Computed values

Q: What does hybrid DFT (HSE06) give for Zn4P6N12S (I-43m)?
A: The calculated smallest direct gap is 5.99 eV.

Q: What does DFT (r2SCAN) give for the calcium ruthenium aluminum boride Ca2Ru2Al2B (C2/m)?
A: The compression modulus is 73 GPa.